Q: What does RPBE on rescaled r2SCAN geometries give for cleavage through a sheet of Sc on Ti sites in the (100) plane of TiN [Fm-3m] (2.79 Sc per nm² or 1 per 4 primitive cells of the plane, neutral cell, cut between atomic planes 2.12 Å apart, with Ti and N outermost on both sides) (remark: not checked against measurements)?
A: The change in the relaxed work of separation per Sc atom (its segregation energy from the crystal to the new surface, negative if it embrittles) is -0.31 eV, the relative change in the relaxed work of separation (from the pure crystal's) is -6.7 % and the relaxed work of separation (both faces together) is 1.908 J/m².